{"compound": "Zr3C2", "space_group": "R-3m", "system": "(0001) surface", "method": "DFT-r2SCAN", "γ_surf [J/m2]": 1.35}
{"compound": "As₄Se₄", "space_group": "P2₁/c, no. 14", "method": "r2SCAN+D4", "incompressibility [GPa]": 12}
{"compound": "strontium gallium ruthenium oxide (Sr₂GaRuO₆)", "space_group": "C2/m, no. 12", "system": "(110)-oriented surface", "method": "DFT-r2SCAN", "γ_surf [J/m2]": 1.37}
{"compound": "GeLiSbSe₃", "space_group": "P2₁, no. 4", "method": "r2SCAN+rVV10", "net spin moment [μ_B/atom]": 0.00}